Within PBE, the monoclinic hafnium(IV) oxide(010) surface in P2₁/c, monoclinic (5.2 Å thick layer) is found to have a surface energy of 2.40 J/m².

Within PBEsol, the TiNbSi₂(100) surface in Immm, orthorhombic (3.6 Å thick layer) (remark: doubtful: it includes the strain energy of another functional's geometry) is found to have a surface energy of 2.30 J/m².

Within PET-OMat-S (machine-learned potential), the RuCoNiAl(110) surface in F4̄3m, cubic (4.1 Å thick layer) is found to have a surface energy of 1.97 J/m².

Within PBEsol, the SnGeSeTe(112̄0) surface in R3m, rhombohedral (8.4 Å thick layer) is found to have a surface energy of 0.32 J/m².

Within RPBE, the (11-20) surface of Mg2AsCl in R3m (6.5 Å film) (remark: doubtful: it includes the strain energy of another functional's geometry) is found to have a surface energy of 0.18 J/m².

the rock salt lead monoselenide(001) surface in Fm3̄m, cubic (15.4 Å thick layer) was studied in PET-OMat-S (machine-learned potential), where its surface energy equals 0.18 J/m².

Within PBEsol, the GaVS₄(110) surface in Cmcm, orthorhombic (16.9 Å thick layer) is found to have a surface energy of 0.83 J/m².

Within PW91, the (010) surface of W3MoSi8 in Cmmm (11.8 Å film) (remark: doubtful: it includes the strain energy of another functional's geometry) is found to have a surface energy of 2.37 J/m².

Within r2SCAN, the rock salt sodium hydride(001) surface (21.5 Å thick layer) is found to have a surface energy of 0.26 J/m².

the ZrNi₄As₂(001) surface in P4₂/mnm, tetragonal (7.4 Å thick layer) was studied in SevenNet-0 (machine-learned potential), where its surface energy equals 1.31 J/m².

Within PBE, the (10-10) surface of TaCu in R-3m (5.6 Å film) (remark: doubtful: it includes the strain energy of another functional's geometry) is found to have a surface energy of 1.93 J/m².

Within AM05, the In₆As₃SbP₂(101̄0) surface in P31m, trigonal (19.3 Å thick layer) (remark: doubtful: it includes the strain energy of another functional's geometry) is found to have a surface energy of 0.50 J/m².

Within vdW-DF-cx, the rhombohedral cadmium metastannate(0001) surface (5.0 Å thick layer) (remark: doubtful: it includes the strain energy of another functional's geometry) is found to have a surface energy of 0.92 J/m².

The (100) surface of Ga2AlP3 in I-4m2 (7.7 Å film) was studied in PBEsol, where its surface energy equals 0.91 J/m².

Within PBEsol, the Al₃As₂Sb(112̄0) surface in P3m1, trigonal (4.1 Å thick layer) is found to have a surface energy of 0.58 J/m².

Within SevenNet-0 (machine-learned potential), the (010) surface of InSc2N3 in Immm (9.1 Å film) is found to have a surface energy of 0.87 J/m².

The (110) surface of zinc-blende AlAs in F-43m (22.3 Å film) was studied in PBE+D3(BJ), where its surface energy equals 0.96 J/m².

The (110) surface of HfZrO4 in I41/a (7.1 Å film) was studied in PET-OMat-S+D3(BJ) (machine-learned potential), where its surface energy equals 1.36 J/m².

the SnGeO₄(010) surface in Cmmm, orthorhombic (6.6 Å thick layer) was studied in r2SCAN (remark: doubtful: it includes the strain energy of another functional's geometry), where its surface energy equals 1.15 J/m².

the 211 MAX phase Zr₂CAl(101̄0) surface (5.7 Å thick layer) was studied in r2SCAN, where its surface energy equals 2.17 J/m².

the FeB-type titanium monosilicide(001) surface in Pnma, orthorhombic (10.0 Å thick layer) was studied in PBE, where its surface energy equals 2.43 J/m².

Within PET-OMAD-S (machine-learned potential), the In₃PAs₂(100) surface in Imm2, orthorhombic (4.3 Å thick layer) is found to have a surface energy of 0.50 J/m².

Within PBE, the MnP-type zirconium monotelluride(100) surface in Pnma, orthorhombic (14.8 Å thick layer) is found to have a surface energy of 1.27 J/m².

Within EAM (force field), the TiAu₃(100) surface in I4/mmm, tetragonal (4.3 Å thick layer) is found to have a surface energy of 1.09 J/m².